First-principles data

Pd2RuSe2 in Ibam was studied in DFT-r2SCAN, where its density of electronic states at εF equals 0.35 per eV per atom.
Nb2Mn3Sn in P63/mmc was studied in DFT-r2SCAN, where its computed E_gap equals 0.00 eV.
Within r²SCAN+rVV10, C7H10O5 in P1 is found to have an average Bader volume of C of 6.8 Å^3, an average Bader volume of H of 5.5 Å^3 and an average Bader volume of O of 15.5 Å^3.
Within DFT-r2SCAN, Sr2CoAsN in P4/mmm is found to have a real part of the dielectric function at 633 nm of 6.3 and an imaginary part of the dielectric constant at a wavelength of 633 nm of 7.1.
BaSrLa2 in P4mm was studied in DFT-r2SCAN, where its CIELAB lightness L* equals 83, its CIE a* equals 1, its CIE b* equals 2 and its colour coordinate C* (CIELAB) equals 2.
CsPdPu2S4 in Cmcm was studied in DFT-r2SCAN, where its plasma energy equals 1.07 eV, its RMS Fermi velocity equals 1.45 ×10⁵ m/s, its ρλ equals 74.1 ×10⁻¹⁶ Ω m², its lowest plasma frequency ωp equals 0.19 eV, its maximum plasma frequency equals 1.72 eV and its ρ × λ (best axis) equals 30.9 ×10⁻¹⁶ Ω m².
CaLaSeS in R3m was studied in r²SCAN+rVV10, where its shortest Ca–S bond length equals 2.85 Å, its shortest Ca–Se bond length equals 2.94 Å and its shortest La–S bond length equals 2.95 Å.
Sr2PdAu4Ge3 in P-4m2 was studied in DFT-r2SCAN, where its Im ε_inter at ħω = 0.5 eV equals 64, its Im ε_inter at ħω = 0.75 eV equals 32, its Im ε_inter at ħω = 1 eV equals 27, its Im ε_inter at ħω = 1.25 eV equals 16, its Im ε_inter at ħω = 1.5 eV equals 13 and its Im ε_inter at ħω = 2 eV equals 16.
Within r²SCAN+rVV10, SrMo6Te6 in P-6 is found to have a reflectance (λ = 450 nm) of 47 %, a reflectance (λ = 550 nm) of 42 %, a reflectance (λ = 633 nm) of 42 % and a reflectance (λ = 650 nm) of 42 %.
Within DFT-r2SCAN, Ge2Nb2O7 in P21 is found to have an energy above the convex hull of 125 meV per atom, an energy of cohesion of 5.89 eV atom⁻¹ and a density of 4.88 g/cm3.
Within DFT-r2SCAN, Y2Pd3Ga5 in Cmc21 is found to have an average Bader charge of Y of 1.69 e, an average Bader charge of Pd of -1.14 e and an average Bader charge of Ga of 0.01 e.
MgGeTeO6 in P-31c was studied in DFT-r2SCAN, where its C11 equals 332 GPa, its C12 equals 135 GPa, its C13 equals 58.8 GPa, its C33 equals 173 GPa, its C44 equals 59.9 GPa and its C15 equals -4.4 GPa.
Ag2GeO3 in Cmc21 was studied in DFT-r2SCAN, where its C44 equals 41.9 GPa, its C55 equals 16.2 GPa and its C66 equals 11.3 GPa.
NaCeSiS4 in P21/m was studied in r²SCAN shifted to the HSE06 gap, where its index of refraction at 589 nm for light polarized perpendicular to the ab-plane equals 2.04, its refractive index along the b axis at 589 nm equals 2.07 and its principal refractive index at 589 nm (3° from a) equals 2.11.
Ti3Pd2Al in Cmmm was studied in DFT-r2SCAN, where its average Bader volume of Ti equals 11.5 Å^3, its average Bader volume of Pd equals 22.6 Å^3 and its average Bader volume of Al equals 14.1 Å^3.
Within r²SCAN+SOC, K6Si2OS6 in P21/c is found to have a magnitude of the valence-band spin splitting of 0.00 meV, a spin-splitting coefficient αVB of 0.00 eV Å, a CB spin splitting of 0.00 meV and a spin-splitting coefficient α for conduction electrons of 0.00 eV Å.
Within DFT-r2SCAN, Y2NiPd in P21/m is found to have an EFG Vzz (Ni) of -4.63 ×10²¹ V/m², a (Vxx − Vyy)/Vzz at the Ni site of 0.48, an absolute value of eQV_zz/h at the nickel nucleus of 18.1 MHz, a highest zero-field quadrupole resonance frequency of the Ni nuclei of 9.40 MHz, an EFG Vzz (Pd) of -5.06 ×10²¹ V/m² and a (Vxx − Vyy)/Vzz at the Pd site of 0.78.
Within DFT-r2SCAN, CuAu4Al3 in I4/mmm is found to have a formation energy per atom of -0.27 eV atom⁻¹.
Within r²SCAN+U shifted to the HSE06 gap, MnFeF4 in P21/c is found to have a RI at 589 nm (29° from the c axis) of 1.54, a refractive index along the b axis at 589 nm of 1.54 and a principal refractive index at 589 nm (50° from a) of 1.55.
Within DFT-HSE06, CsCeCuS3 in Cmcm is found to have a computed minimum direct energy gap of 1.94 eV and a computed Eg (with SOC) of 1.72 eV.
MgMn4GaC2 in P-6m2 was studied in DFT-r2SCAN, where its free-carrier plasma energy without interband screening equals 2.26 eV, its minimum unscreened plasma energy over polarizations equals 2.20 eV, its lowest plasmon excitation energy equals 13.33 eV, its percentage of solar radiation absorbed by an opaque slab equals 45 %, its daylight transmission at 10 nm thickness equals 23 % and its spectral width of the indefinite-permittivity range equals 0.00 eV.
Nb2RuIr in P4/mmm was studied in DFT-r2SCAN, where its shortest Nb–Ir bond length equals 2.77 Å and its shortest Nb–Ru bond length equals 2.77 Å.
Y2IrSi2 in C2/m was studied in DFT-r2SCAN, where its bulk modulus equals 116 GPa.
LiAg2CeCl8 in P2/m was studied in DFT-HSE06, where its computed minimum direct energy gap equals 0.33 eV.